MgIn2Po4 (space group I-42m) was studied in r2SCAN meta-GGA, where its direction-averaged hole mass mh (harmonic mean) equals 0.101 m_e. SiCN2 (space group Pmn21) was studied in vdW-DF3-opt1, where its direction-averaged hole mass mh (harmonic mean) equals 0.570 m_e.